Compound; Case; Theory; Remark; Principal ²⁷Al hyperfine value (smallest in size) [MHz]; Principal ²⁷Al hyperfine value (middle in size) [MHz]; Principal ²⁷Al hyperfine value (largest in size) [MHz]
AlN; Al-site Ga neighboring N-site C, charge +1, spin 1, about C1 symmetry, nucleus: Al with 3 N at 1.85 to 1.86 Å and 1 C at 2.09 Å, 2.09 Å from the atom with the most spin; DFT-HSE06; the isotropic part lacks core polarization; 11.9; -13.3; -13.5
theta-Al₂O₃; O monovacancy neighboring Al-site Hf, charge 0, spin 1/2, on the Al site with 6 O at a mean 1.93 Å and the O site with 3 Al at a mean 1.79 Å, about Cs symmetry, nucleus: Al with 4 O at 1.74 to 1.80 Å, 5.07 Å from the atom with the most spin, mean of 2 alike; DFT-HSE06; the isotropic part lacks core polarization; 12.6; 12.7; 15.7